{"formula": "rearranged form of amorphous HfO2 with F, then modified (added HF: 3.3 per nm²)", "case": "recoil ejection of OH from the surface, one run with OH recoiling as a unit at an initial 8.114 eV along the outward normal, bound to the surface by 3 O–Hf bonds, its O starting 3.07 Å below the uppermost atom, 1.19 nm² supercell at 0 K", "xc": "r2SCAN molecular dynamics", "remark": "a learned potential made the glass", "largest displacement in the slab (as the OH comes clear) [Å]": 0.21}